DFT results

We ran RPBE//rev-vdW-DF2 on the O-transfer step from adsorbed CH$_{3}$CO to the Ir(111) surface, CH$_{3}$CO* → CH$_{3}$C* + O* and found that its reaction barrier measured from the adsorbed reactant is 1.62 eV.
When the elementary step NH* → H* + N* on NH/Mo(110) (7.1 NH nm⁻² preadsorbed) (in-plane cell area 1.12 nm²) is calculated with r²SCAN+rVV10//rev-vdW-DF2 (remark: the same calculation in rev-vdW-DF2 missed its lab check on clean surfaces' barriers; the layer rearranges into a higher form than its reference, and a lower one may exist; the layer has a lower arrangement that the search missed; the search may have missed a lower arrangement of the layer), the reaction barrier measured from the adsorbed reactant is 1.20 eV.
We ran RPBE//rev-vdW-DF2 on the reaction Ni(iPr-amd)2* → Ni(CH3CH(CH3)NC(CH3)NC(CH3)CH3)(iPr-amd)* + H* on Al/Ni-terminated NiAl(110) precovered with 21.9 Ni per nm² (1.64 nm² cell, iPr-amd: N,N'-diisopropylacetamidinate) (remark: may include the slab's own magnetism; the barrier may be far too high, as the path may not begin at the reactant's lowest pose; the surface itself rearranges) and found that its reaction barrier measured from the adsorbed reactant is 1.65 eV.
When the reaction Mo(C6H6)(NH3)* → Mo(C6H6)(NH2)* + H* on Mo/N-terminated β-Mo2N(001) is calculated with r²SCAN+rVV10//rev-vdW-DF2 (remark: the same calculation in rev-vdW-DF2 missed its lab check; close to its periodic image, so may depend on the cell's size), the reaction barrier measured from the adsorbed reactant is 1.03 eV.
We ran optB88-vdW//rev-vdW-DF2 on the reaction SiSiSi* → Si2* + Si* on Rh(211) (remark: the same calculation in rev-vdW-DF2 missed its lab check; an adsorbate's atoms are at most weakly bonded to each other; the barrier may be too low, as DFT didn't follow the whole path) and found that its reaction barrier measured from the adsorbed reactant is 0.42 eV.
When the formation of NH* and adsorbed atomic carbon from CNH* on Al-terminated gamma-TiAl(110) is calculated with optB88-vdW//rev-vdW-DF2 (remark: the same calculation in rev-vdW-DF2 missed its lab check), the reaction barrier measured from the adsorbed reactant is 0.60 eV.
We ran rev-vdW-DF2 on the H-transfer step from adsorbed N(CH$_{3}$)$_{2}$ to the Ru(0001) surface, N(CH$_{3}$)$_{2}$* → CH$_{3}$NCH$_{2}$* + H* (remark: this method missed its lab check) and found that its reaction barrier measured from the adsorbed reactant is 0.41 eV.
When the reaction Ta((CH3)3CN)(NH)* → Ta((CH3)3CNH)N* on N-terminated ε-TaN(10-11) is calculated with RPBE//rev-vdW-DF2, the reaction barrier measured from the adsorbed reactant is 1.59 eV.
When the reaction CpH* → (Cp)* + H* on Si-terminated hexagonal MoSi2(10-11) is calculated with optB88-vdW//rev-vdW-DF2 (remark: the same calculation in rev-vdW-DF2 missed its lab check), the reaction barrier measured from the adsorbed reactant is 0.98 eV and the energy of the activated complex relative to the reactant in the gas phase is -0.33 eV.
When decomposition of adsorbed CH$_{2}$C(O)CHC(CH$_{2}$)O to adsorbed CH$_{2}$C(CH)O and adsorbed CH$_{2}$CO on the Ni(111) surface is calculated with rev-vdW-DF2 (remark: this method missed its lab check), the reaction barrier measured from the adsorbed reactant is 1.13 eV.
We ran optB88-vdW//rev-vdW-DF2 on the reaction AlClF2* → AlClF* + F* on Al-terminated RuAl(100) (remark: the same calculation in rev-vdW-DF2 missed its lab check) and found that its reaction barrier measured from the adsorbed reactant is 1.11 eV and its energy of the activated complex relative to the reactant in the gas phase is -1.74 eV.
We ran optB88-vdW//rev-vdW-DF2 on the reaction Hf(N(CH3)2)* → Hf(CH3NCH2)* + H* on Hf/N-terminated HfN(100) (remark: the same calculation in rev-vdW-DF2 missed its lab check; the program warned about an electronic state; the barrier may be too low, as DFT didn't follow the whole path) and found that its reaction barrier measured from the adsorbed reactant is 0.58 eV.
We ran rev-vdW-DF2 on the reaction OC(O)CC(O)CF2O* → CF2C(O)CC(O)O* + O* on Cu(111) (remark: this method missed its lab check) and found that its reaction barrier measured from the adsorbed reactant is 1.34 eV.
We ran RPBE//rev-vdW-DF2 on the reaction Ti(N(CH3)2)2Cl2* → Ti(N(CH3)2)2Cl* + Cl* on Al-terminated Al3Ti(110) and found that its reaction barrier measured from the adsorbed reactant is 0.40 eV and its energy of the activated complex relative to the reactant in the gas phase is 0.23 eV.
We ran rev-vdW-DF2 on the surface step SiFI$_{2}$(ads) → SiFI(ads) + I(ads) on CsCl-structured RuSi(110) with mixed Ru/Si termination (remark: this method missed its lab check) and found that its reaction barrier measured from the adsorbed reactant is 0.32 eV.
When the reaction Ti(Cp)* → Ti* + (Cp)* on Si-terminated C54-TiSi2(111) is calculated with RPBE//rev-vdW-DF2, the reaction barrier measured from the adsorbed reactant is 2.38 eV.
When SiCH3* → CH3* + Si* on W(110) is calculated with RPBE//rev-vdW-DF2, the reaction barrier measured from the adsorbed reactant is 1.41 eV.
We ran r²SCAN+rVV10//rev-vdW-DF2 on the reaction Cu(C2H5)* → Cu* + C2H5* on Al-terminated θ-CuAl2(001) (remark: the same calculation in rev-vdW-DF2 missed its lab check) and found that its reaction barrier measured from the adsorbed reactant is 0.47 eV.
When Al(N(CH$_{3}$)$_{2}$)2(ad) → Al(N(CH$_{3}$)$_{2}$)(ad) + N(CH$_{3}$)$_{2}$(ad) on IrAl(110) (Al/Ir-terminated) is calculated with optB88-vdW//rev-vdW-DF2 (remark: the same calculation in rev-vdW-DF2 missed its lab check), the reaction barrier measured from the adsorbed reactant is 1.06 eV.
We ran RPBE//rev-vdW-DF2 on the O-transfer step from adsorbed COOH to the Co(0001) surface, COOH* → COH* + O* and found that its reaction barrier measured from the adsorbed reactant is 1.04 eV.
We ran RPBE//rev-vdW-DF2 on the reaction SiClOH* → OH* + SiCl* on Si-terminated Mo3Si(110) and found that its reaction barrier measured from the adsorbed reactant is 0.34 eV.
We ran optB88-vdW//rev-vdW-DF2 on CHCHCH_ads → C$_{2}$H$_{2}$_ads + CH_ads on the Ni/Si-terminated (111) face of NiSi (areal density of preadsorbed Si = 13.0 nm⁻²) (in-plane cell area 1.16 nm²) (remark: the same calculation in rev-vdW-DF2 missed its lab check on clean surfaces' barriers) and found that its reaction barrier measured from the adsorbed reactant is 1.71 eV, its reverse activation energy relative to the separately adsorbed products is 1.43 eV and its change in apparent activation energy relative to the clean surface, both measured from the gas phase is 0.26 eV.
When the reaction ScCp2Cl* → ScCp2* + Cl* on Al/Sc-terminated Al3Sc(111) is calculated with optB88-vdW//rev-vdW-DF2 (remark: the same calculation in rev-vdW-DF2 missed its lab check), the reaction barrier measured from the adsorbed reactant is 0.29 eV and the energy of the activated complex relative to the reactant in the gas phase is -1.22 eV.